Simulation summary

Crystal & System & Functional & Remark & Core-level O 1s binding-energy shift (relative to its element's mean in the defect-free film) [eV] \\
\hline
In-Ga-Zn oxide (amorphous, 2:3:1 metal atomic ratio) & O atom (of a hydroxyl; neighbours Zn at 2.01 Å (which has 5 O), Ga at 2.16 Å (5 O), In at 2.31 Å (5 O); H at 0.967 Å; 0.97 Å from the defect) at interstitial H (charge -1; as a hydroxyl; nearest metals Zn at 2.4 Å, In at 2.5 Å, In at 2.5 Å, Ga at 2.7 Å and Ga at 2.7 Å) & LAK ΔSCF on r2SCAN geometries & a learned potential made the glass; metals trap two of the electrons, and in HSE06 such forms are almost never as stable as charge +1; without the cell's charged background, about 0.2 eV higher per unit of positive charge & 1.12 \\